compound & space group & case & functional & result & measured \\
\hline
orthorhombic Bi$_2$Se$_3$ & - & shear strain of +2.25% between the [010] and [001] directions & r2SCAN meta-GGA & mean electron mass 0.30 electron masses & unstrained Bi2Se3 (R-3m): electron mass 0.16 m_e (density-of-states, from transport, extrapolated to band edge) \\
Cd1 In1 Li1 Se3 & #8 & biaxial ε$_∥$ = +3%, (010) plane & HSEsol & calculated smallest direct gap 1.733 eV; hole mass (harmonic mean over directions) 0.453 m_e & - \\